Simulation summary

Task: estimate the rVV10 result for ordered Ta0.5Nb0.5O2 (space group Pmmm).
Answer: electronic DOS in a window of about ±0.4 eV centered on the Fermi energy 0.422 states/eV per atom

Q: What does r2SCAN meta-GGA give for ordered InP0.25As0.75 (space group R3m) (+1.2% [11-20] uniaxial strain)?
A: The calculated bandgap energy is 0.20 eV.

Q: What does r2SCAN meta-GGA give for ordered Ta0.5Nb0.5Al5 (space group P312) (biaxially strained by +1.5% in the (0001) plane) (remark: doubtful)?
A: The electronic DOS in a window of about ±0.4 eV centered on the Fermi energy is 0.436 states/eV per atom.

Q: What does GGA-PBE give for Y4P3F3 (space group P2/m)?
A: The mass density is 3.783 g/cm³, the avg. NN distance rNN is 2.355 Å, the a is 5.875 Å, the lattice parameter b is 4.304 Å, the cell length c is 8.823 Å and the β (conventional cell) is 95.85 deg.